Simulation summary

r²SCAN predicts that KGeO₆I (P312) (under uniaxial strain of +2.4% in the [11̄00] direction) has a ΔE vs. the undeformed cell of 4.063 meV/atom and a tension-positive uniaxial stress of 3.712 GPa.
PBEsol gives SrRu₂O₆ (P3̄1m) (-4.5% isotropic strain within the (0001) plane) a ΔE vs. the undeformed cell of 39.55 meV/atom and an average in-plane stress (tensile positive) of -9.484 GPa.
r²SCAN gives LaBiAl₂O₆ (R3) (+2% isotropic strain within the (0001) plane) a ΔE vs. the undeformed cell of 11.71 meV/atom and an average in-plane stress (tensile positive) of 8.258 GPa.
r2SCAN+D3(BJ)-ATM gives Cu₂HgSnTe₄ (I4̄2m) (+2.25% (001) biaxial strain, out-of-plane dimension fixed) a ΔE vs. the undeformed cell of 9.702 meV/atom and an average in-plane stress (tensile positive) of 2.202 GPa.